Si(100) 2×1 with both atoms of every dimer bearing one H, etch step H2O2(g) → H2O (near the surface, with no covalent bond to it) + O (on the site's own Ge and its neighbour Si), with the surface's Ge-Si (the named bond) parted (the first reaction of H2O2 near the Ge-Si dimer bond of (*Si)2(*SiH)GeH; Ge in place of the reacting Si atom), cell area 1.18 nm² | transition-state theory on r2SCAN+rVV10 (remark: this method missed its lab check on barriers; another bond may react more easily) | log10 of the reaction rate per free site (s⁻¹) from the gas at 1 Torr and 25 °C -6.2 | log10 of the reaction rate per free site (s⁻¹) from the gas at 1 Torr and 250 °C -2.4 | log10 of the reaction rate per free site (s⁻¹) from the gas at 1 Torr and 600 °C -0.3 | log10 of the rate constant (s⁻¹) from the adsorbed state at 25 °C 0.2 | log10 of the rate constant (s⁻¹) from the adsorbed state at 250 °C 5.2
a-SiO2 at a surface coverage of 4.1 OH/nm², reaction O-H* + Si2H6 → O-SiH2(SiH3)* + H2 (first ligand exchange), simulation cell of area 1.45 nm² | transition-state theory on HSE06-D3(BJ)//r2SCAN+rVV10 with a ωB97M-V cluster correction (remark: r2SCAN+rVV10 missed its lab check on barriers; one patch of a glass that a learned potential made) | log10 of the reaction rate per free site (s⁻¹) from the gas phase at 1 Torr and 100 °C -14.6 | log10 of the reaction rate per free site (s⁻¹) from the gas phase at 1 Torr and 200 °C -11.4 | log10 of the reaction rate per free site (s⁻¹) from the gas phase at 1 Torr and 300 °C -9.3 | log10 of the reaction rate per free site (s⁻¹) from the gas phase at 1 Torr and 400 °C -7.8 | log10 of the rate constant (s⁻¹) for reaction from the adsorbed state at 100 °C -12.1 | log10 of the rate constant (s⁻¹) for reaction from the adsorbed state at 200 °C -7.3